First-principles data

ordered Sn₀.₅Ge₀.₅O₂ in #216 by PBE0 -> computed band gap 4.08 eV
zincblende SZn by GW (G₀W₀@PBE) -> computed band gap 3.15 eV [experiment: band gap 3.7 eV (zinc blende)]
In₄SSeTe₂ in #156, +6.75% shear strain between [0001] and [1-100] by B3LYP (remark: doubtful: the step to a band edge, which was taken from another method's bands, may not hold here) -> computed band gap 0.91 eV
Ga₂Pb₂Te₅ in #164, -3% biaxial strain in the (11-20) plane, other dimensions held by rev-vdW-DF2 -> computed band gap 0.00 eV